[MACE-MPA-0 (machine-learned potential)] CuRuTaTi in F-43m, no. 216 (remark: without LO-TO splitting): ω_max(Γ) = 211 cm-1
[MACE-MPA-0 (machine-learned potential)] Ti2LaKO6 in I-42m, no. 121: cell volume per atom = 12.1 A^3/atom